DFT results

Formula & Symmetry & Case & Theory & Remark & E$_{form}$ [eV] \\
\hline
Sc6ZrS8 & Fm-3m & neutral N interstitial, 30-atom cell, from the pure elements & MS0 & doubtful: it includes the strain energy of another functional's geometry & 1.37 \\
Yb5Sn3 & I4/mcm & neutral Sn vacancy (10-fold site), 32-atom cell, Sn-rich & DFT-r2SCAN & doubtful & 3.12 \\
SrLaAgS$_{2}$Te & Cmcm & $\mathrm{S_{Ag}}$[0], 36-site supercell, all Δμ = 0 relative to the elemental phases & DFT-r2SCAN & - & 1.60 \\
In$_{4}$Ga$_{4}$PSb$_{7}$ & Pm & $\mathrm{Va_{Sb}}$[0] (site 3 of 7), 32-site supercell, all Δμ = 0 relative to the elemental phases & MS1 & doubtful: it includes the strain energy of another functional's geometry & 2.10 \\
MgRhCu2 & P4/mmm & neutral Mg vacancy, 32-atom cell, from the pure elements & optPBE-vdW & doubtful: it includes the strain energy of another functional's geometry & 2.35 \\
ScHfGa6 & P4/mmm & neutral Ga vacancy (next to 8 Ga, 2 Hf and 2 Sc), 32-atom cell, from the pure elements & SOGGA & doubtful: it includes the strain energy of another functional's geometry & 0.99 \\
intermetallic Sr$_{2}$PdNi$_{3}$Sn$_{4}$ & P-4m2 & $\mathrm{Ni_{Sn}}$[0] (site 3 of 3), 30-site supercell, all Δμ = 0 relative to the elemental phases & r²SCAN+rVV10 & - & 2.11 \\
intermetallic HfAuCu$_{4}$ & F-43m & $\mathrm{Va_{Au}}$[0], 24-site supercell, all Δμ = 0 relative to the elemental phases & DFT-PBEsol & - & 2.93 \\
intermetallic Mg$_{14}$CuAl & P-6m2 & $\mathrm{Va_{Mg}}$[0] (next to 2 Cu and 10 Mg), 48-site supercell, all Δμ = 0 relative to the elemental phases & DFT-HSE06 & doubtful: it includes the strain energy of another functional's geometry & 0.72 \\
Mo2S2SeTe & R3m & neutral Te-on-Se antisite, 24-atom cell, from the pure elements & r²SCAN+rVV10 & - & 0.74 \\
potassium cadmium lead oxide K$_{2}$CdPbO$_{4}$ & P2/m & $\mathrm{Va_{K}}$[0] (site 2 of 2), 32-site supercell, all Δμ = 0 relative to the elemental phases & MS0 & doubtful: it includes the strain energy of another functional's geometry & 3.14 \\
yttrium iridium nickel arsenide Y$_{2}$IrNi$_{3}$As$_{4}$ & P-4m2 & $\mathrm{As_{Ni}}$[0] (4-fold site), 30-site supercell, all Δμ = 0 relative to the elemental phases & DFT-PBEsol & - & 1.29 \\